Computed values

Calculations on Ba4N2HBr (space group R-3m) with GGA-PBEsol yield an incompressibility of 39 GPa.

With optB88-vdW, we obtain for a (0 1 0)-oriented surface of NiNaO₂ (space group Pmmn) (11.3 Å film) a density of states within about 0.2 eV of the Fermi energy of 0.273 states/eV per atom.